{"formula": "a-InGaZnO₄ (low density, 5.24 g/cc)", "case": "H atom (neighbours Ga at 1.55 Å (which has 3 O); nearest O at 2.69 and 2.71 Å) at an O vacancy holding one H (charge 0; as H on metal; the missing O was bonded to 2 In and 1 Ga; nearest metals Ga at 2.0 Å, In at 2.3 Å, In at 2.9 Å, Ga at 3.0 Å and In at 3.5 Å)", "xc": "LAK on r2SCAN geometries", "remark": "not checked against measurements; a learned potential made the glass; it may ionize in a larger cell; this form is never the stable one in HSE06", "¹H isotropic hyperfine parameter a [MHz]": 9.0, "¹H HFCC (smallest-magnitude principal component) [MHz]": 8.2, "principal value of A(¹H) with the second-largest magnitude [MHz]": 8.5, "strongest principal hyperfine coupling to the hydrogen-1 nucleus [MHz]": 10.3}
{"formula": "amorphous multicomponent oxide with In, Ga and Zn cations in a mole ratio of 1:1:2", "case": "H atom (neighbours Zn at 1.64 Å (which has 3 O), Zn at 1.84 Å (4 O); nearest O at 2.31 and 2.56 Å) at an O vacancy with one H 3.6 Å away (charge 0; as H on metal; the missing O was bonded to 1 In, 1 Ga and 2 Zn; the metals nearest to the vacant site are In at 2.0 Å, In at 2.0 Å, Zn at 2.1 Å, Ga at 2.6 Å and Zn at 3.3 Å)", "xc": "HSE06 on r2SCAN geometries", "remark": "not checked against measurements; a learned potential made the glass; it may ionize in a larger cell; this form is never the stable one in HSE06", "¹H isotropic hyperfine parameter a [MHz]": 9.7, "¹H HFCC (smallest-magnitude principal component) [MHz]": 8.7, "principal value of A(¹H) with the second-largest magnitude [MHz]": 9.2, "strongest principal hyperfine coupling to the hydrogen-1 nucleus [MHz]": 11.1}
{"formula": "amorphous multicomponent oxide with In, Ga and Zn cations in a mole ratio of 3:2:1", "case": "H atom (neighbours In at 1.89 Å (which has 4 O), In at 2.06 Å (5 O), In at 2.20 Å (5 O); nearest O at 2.48 and 2.66 Å) at an O vacancy holding one H (charge 0; as H on metal; the missing O was bonded to 4 In; nearest metals In at 2.1 Å, In at 2.1 Å, In at 2.1 Å, In at 2.6 Å and In at 2.9 Å)", "xc": "LAK on r2SCAN geometries", "remark": "not checked against measurements; a learned potential made the glass; it may ionize in a larger cell; this form is never the stable one in HSE06", "¹H isotropic hyperfine parameter a [MHz]": 20.8, "¹H HFCC (smallest-magnitude principal component) [MHz]": 18.2, "principal value of A(¹H) with the second-largest magnitude [MHz]": 18.6, "strongest principal hyperfine coupling to the hydrogen-1 nucleus [MHz]": 25.6}
{"formula": "amorphous multicomponent oxide with In, Ga and Zn cations in a mole ratio of 1:2:1", "case": "H atom (neighbours Zn at 1.68 Å (which has 4 O), In at 2.02 Å (4 O); nearest O at 2.69 and 2.78 Å) at an O vacancy holding one H (charge 0; as H on metal; the missing O was bonded to 1 In, 1 Ga and 1 Zn; nearest metals Ga at 1.8 Å, Zn at 2.2 Å, In at 2.5 Å, Zn at 3.2 Å and Ga at 3.2 Å)", "xc": "r²SCAN", "remark": "not checked against measurements; a learned potential made the glass; this form is never the stable one in HSE06", "¹H isotropic hyperfine parameter a [MHz]": 45.3, "¹H HFCC (smallest-magnitude principal component) [MHz]": 40.3, "principal value of A(¹H) with the second-largest magnitude [MHz]": 41.0, "strongest principal hyperfine coupling to the hydrogen-1 nucleus [MHz]": 54.5}